DFT results

With r2SCAN+rVV10, we obtain for one Zr atom on free-standing monolayer 1H-WS2 with two neighbouring S vacancies in the upper face (where it lands from above) (remark: this method missed its lab check) a height above the sheet's mid-plane of 2.05 Å.